Calculated properties

Q: What does r2SCAN meta-GGA give for SrCaAgAu (space group F4̄3m)?
A: The nearest-neighbour Ca–Ag distance is 3.24 Å, the nearest-neighbour Ca–Au distance is 3.24 Å and the nearest-neighbour Sr–Ag distance is 3.24 Å.